Simulation summary

At the r2SCAN+rVV10+SOC level, La4Pt2AuPb (#25) (remark: doubtful: it includes the strain energy of another functional's geometry) shows an enthalpy of mixing ΔH_mix from the Pmm2 end members La4Au3Pb and La4Pt3Pb of 6.680 meV/atom.